Computed values

When one impact of a neutral 25 eV Br atom on (2×1)-reconstructed silicon (100) surface with one bromine atom bonded to each dimer atom (incident along the normal, on a line that passes 0.93 Å from Br 2.1 Å above the top and 0.70 Å from Si at the top, slab at 0 K, depths below the host's highest atom, negative above it) is calculated with r2SCAN molecular dynamics (remark: one trajectory, not a mean), the increase in potential energy at t = 577.8 fs is 9.18 eV and the increase in potential energy at t = 661.8 fs is 8.09 eV.

We ran r2SCAN molecular dynamics on one impact of a neutral 50 eV Ar atom on initially bare monoclinic HfO2(-111), after adding 10.7 HF per nm² (incident along the normal, on a line that passes 1.26 Å from H 0.3 Å below the top and 1.79 Å from F 0.2 Å below the top, slab at 0 K, depths below the host's highest atom, negative above it) (remark: the total energy wasn't well conserved; one trajectory, not a mean) and found that its increase in potential energy at t = 0.8 fs is -0.02 eV, its increase in potential energy at t = 5 fs is 0.07 eV, its increase in potential energy at t = 9.2 fs is 0.75 eV, its increase in potential energy at t = 13.5 fs is 3.05 eV, its increase in potential energy at t = 17.9 fs is 5.68 eV and its increase in potential energy at t = 22.5 fs is 9.33 eV.